We ran r²SCAN on YIr6Ge4 [P-6m2, #187] and found that its electrons per atom (filled shells, Y 4d) is 2.0, its band centre from the Fermi level (filled shells, Y 4d) is -3.21 eV, its electrons per atom (filled shells, Ir 5d) is 8.1, its band centre from the Fermi level (filled shells, Ir 5d) is -3.21 eV, its electrons per atom (filled shells, Ge 4s) is 1.3 and its band centre from the Fermi level (filled shells, Ge 4s) is -10.04 eV.

When TlCu(CO3)(OH) [P6_3/m, #176] is calculated with r2SCAN+U+rVV10, the electrons per atom (filled shells, H 1s) is 0.3, the band centre from the valence band top (filled shells, H 1s) is -6.70 eV, the electrons per atom (filled shells, C 2p) is 1.4, the band centre from the valence band top (filled shells, C 2p) is -6.54 eV, the electrons per atom (filled shells, O 2p) is 4.9 and the band centre from the valence band top (filled shells, O 2p) is -3.90 eV.

We ran r²SCAN on CaCoSi2 [P2_1/m, #11] and found that its electrons per atom (filled shells, Co 3d) is 8.1, its band centre from the Fermi level (filled shells, Co 3d) is -2.08 eV, its electrons per atom (filled shells, Si 3p) is 3.2 and its band centre from the Fermi level (filled shells, Si 3p) is -3.51 eV.

When LaAs2 (lanthanum diarsenide) [Cmce, #64] is calculated with r2SCAN+rVV10, the electrons per atom (filled shells, La 5d) is 2.1, the electrons per atom (filled shells, La 4f) is 0.2, the band centre from the Fermi level (filled shells, La 4f) is -1.41 eV, the electrons per atom (filled shells, As 4s) is 1.6, the band centre from the Fermi level (filled shells, As 4s) is -10.14 eV and the electrons per atom (filled shells, As 4p) is 3.5.

We ran r²SCAN on LaPd2Cu3 [P6/mmm, #191] and found that its electrons per atom (filled shells, Cu 3d) is 9.7 and its band centre from the Fermi level (filled shells, Cu 3d) is -2.94 eV.

When Sc2TiIn3 [Cmmm, #65] is calculated with r²SCAN, the electrons per atom (filled shells, Sc 3d) is 1.9, the band centre from the Fermi level (filled shells, Sc 3d) is -1.46 eV, the electrons per atom (filled shells, Ti 3d) is 2.9, the band centre from the Fermi level (filled shells, Ti 3d) is -1.43 eV, the electrons per atom (filled shells, In 5s) is 1.1 and the band centre from the Fermi level (filled shells, In 5s) is -6.04 eV.

We ran r²SCAN on LaPd4Ga2 [P4_2/mnm, #136] and found that its electrons per atom (filled shells, La 5d) is 2.1, its band centre from the Fermi level (filled shells, La 5d) is -2.81 eV, its electrons per atom (filled shells, La 4f) is 0.2, its band centre from the Fermi level (filled shells, La 4f) is -2.03 eV, its electrons per atom (filled shells, Pd 4d) is 9.3 and its band centre from the Fermi level (filled shells, Pd 4d) is -3.10 eV.

We ran r2SCAN+U on Co2P2O7·2H2O [P21/c] and found that its electrons per atom (filled shells, Co 3d) is 7.2, its band centre from the valence band top (filled shells, Co 3d) is -2.22 eV, its electrons per atom (filled shells, H 1s) is 0.3, its band centre from the valence band top (filled shells, H 1s) is -7.50 eV, its electrons per atom (filled shells, P 3p) is 1.1 and its band centre from the valence band top (filled shells, P 3p) is -6.02 eV.

When Lu2Au [Pnma, #62] is calculated with r²SCAN, the electrons per atom (filled shells, Lu 5d) is 2.2, the band centre from the Fermi level (filled shells, Lu 5d) is -2.03 eV, the electrons per atom (filled shells, Lu 4f) is 14, the band centre from the Fermi level (filled shells, Lu 4f) is -5.18 eV, the electrons per atom (filled shells, Au 5d) is 9.4 and the band centre from the Fermi level (filled shells, Au 5d) is -5.33 eV.

When MoZn7 [Fm-3m, #225] is calculated with r²SCAN, the electrons per atom (filled shells, Mo 4d) is 6.4, the band centre from the Fermi level (filled shells, Mo 4d) is -1.85 eV, the electrons per atom (filled shells, Zn 3d) is 10 and the band centre from the Fermi level (filled shells, Zn 3d) is -7.66 eV.

We ran r²SCAN on Ca3Th2UN6 [C2/m] and found that its electrons per atom (filled shells, Th 6d) is 1.9, its band centre from the Fermi level (filled shells, Th 6d) is -3.82 eV, its electrons per atom (filled shells, Th 5f) is 0.6, its band centre from the Fermi level (filled shells, Th 5f) is -3.21 eV, its electrons per atom (filled shells, U 6d) is 1.9 and its band centre from the Fermi level (filled shells, U 6d) is -4.15 eV.

When Gd5Au2Sb [I4/mcm, #140] is calculated with r²SCAN, the electrons per atom (filled shells, Gd 5d) is 2.2, the band centre from the Fermi level (filled shells, Gd 5d) is -1.91 eV, the electrons per atom (filled shells, Gd 4f) is 7.0, the band centre from the Fermi level (filled shells, Gd 4f) is -5.79 eV, the electrons per atom (filled shells, Au 5d) is 9.5 and the band centre from the Fermi level (filled shells, Au 5d) is -5.14 eV.